| Crystal | Symmetry | Method | Average electron effective mass [mₑ] |
|---|---|---|---|
| C5H4 | C2/m, monoclinic | r2SCAN+rVV10 | 0.71 |